At the PBEsol level, Mn substituting for Ru (13-fold site) in MoRu3Si2 (P4/mmm) (1 in 12) shows a density of states within about 0.4 eV of the Fermi level of 0.521 states/eV per atom.
According to r2SCAN, AlGa4NP4 (Cm, no. 8) has a density of 4.056 g/cm³, a mean distance to the nearest neighbour of 2.190 Å, a lattice constant a of 19.39 Å, a lattice constant b of 3.729 Å, a lattice constant c of 5.213 Å and a β of the conventional cell of 105.4 °.
At the PBEsol level, Al substituting for Ga in Zr5Co2Ga (I4/mcm) (1 in 4) shows a density of states within about 0.4 eV of the Fermi level of 1.188 states/eV per atom.
At the r2SCAN+rVV10 level, neutral aluminum on the ruthenium site in MnRuNiAl (F-43m, no. 216) (32-atom cell, from the pure elements) shows a formation energy of 0.42 eV.
According to r2SCAN, a neutral Si vacancy (next to 2 Ge, 4 Mo, 4 Ru and 4 Si) in Mo2Ru3Si3Ge2 (P2/m) (30-atom cell, from the pure elements) has a formation energy of 1.66 eV.
According to MACE-MPA-0 (machine-learned potential), a Cr2Pt6B(111) slab (Fm-3m, no. 225) (4.6 Å film) has a surface energy of 1.39 J/m².
At the r2SCAN level, a neutral selenium vacancy (next to 1 Mo and 2 Ta) in a sheet of TaMoSe4 (36-atom cell, from the pure elements) shows a formation energy of 2.60 eV.
At the r2SCAN level, a neutral copper vacancy (5-fold site) in Sr2AgCu3Sb4 (P-4m2, no. 115) (30-atom cell) shows a density of states within about 0.4 eV of the Fermi level of 0.346 states/eV per atom.